1. orthorhombic Bi3CsS5 (space group Pnma): r²SCAN+rVV10 heat of formation -0.7 eV atom⁻¹
2. tetragonal In2BiTe4 (space group P4/nnc): r²SCAN+rVV10 principal component of the electric field gradient at the bismuth site -58.1 ×10²¹ V/m², η of the EFG at Bi 0.00, magnitude of C_Q(Bi) 593 MHz, Bi NQR frequency ν_NQR (highest line) 98.8 MHz, principal component of the electric field gradient at the tellurium site -18.0 ×10²¹ V/m², η of the EFG at Te 0.35